Simulation summary

## rhombohedral Au2Ga2S3Se [R3m, rhombohedral]
r2SCAN meta-GGA results
remark: doubtful: it includes the strain energy of another functional's geometry
ΔH_f: -0.20 eV atom⁻¹

## In4GaAs4P [Imm2]
HSE06 hybrid DFT results
harmonic average of the effective mass of holes over crystal directions: 0.096 m_0
mixing energy relative to Ga5As4P and In5As4P in the Imm2 structure: 15.81 meV per atom